Computed values

MS-B86bl gives a neutral V_{Si} center (site 3 of 3) in zirconium rhodium platinum silicide (Zr2RhPt3Si4) (P-4m2, No. 115) (40-atom supercell, elemental reference states) (remark: doubtful: it includes the strain energy of another functional's geometry) a formation energy of 3.52 eV. PBEsol predicts that a neutral P-on-Ga antisite (site 1 of 5) in Ga5AlN2P4 (Cm) (36-atom cell, from the pure elements) (remark: doubtful: the cell's symmetry or starting geometry may have kept it from a lower structure) has a formation energy of 2.20 eV. r2SCAN gives a neutral V_{C} center (site 1 of 3) in Hf8C5N3 (R-3m, No. 166) (32-atom supercell, elemental reference states) a formation energy of 2.16 eV. r2SCAN+SOC predicts that a neutral Zn-on-Ti antisite (site 1 of 4) in Ti8ZnSb2 (P-1) (33-atom cell, from the pure elements) (remark: doubtful: it includes the strain energy of another functional's geometry) has a formation energy of 0.25 eV.